DFT results

Q: What does MACE-MPA-0 (machine-learned potential) give for SbSO (I4/mmm)?
A: The V/N is 17.6 Å³ per atom.

Q: What does r2SCAN give for YFeC2 (P4/nmm)?
A: The net spin moment is 0.52 μ_B/atom.

Task: estimate the PBEsol result for CsBrCl2 (P63/mmc) (+3% biaxial strain in the (0001) plane, other dimensions held).
Answer: E$_{strain}$ 3.823 meV per atom and avg. in-plane stress (+ = tension) 0.448 GPa

Task: estimate the PET-OMat-S (machine-learned potential) result for Ir$_{2}$Ga$_{5}$ (C2/c).
Answer: formation enthalpy -0.38 eV atom⁻¹